The reaction MoF6 → MoF5* + F* (dissociative adsorption) on clean Pt(111) (1.07 nm² cell) was studied in RPBE//r2SCAN+rVV10 (remark: not checked against measurements; a structure isn't fully relaxed; its electronic state is in doubt), where its adsorption energy prior to reaction, negative for binding equals 0.34 eV.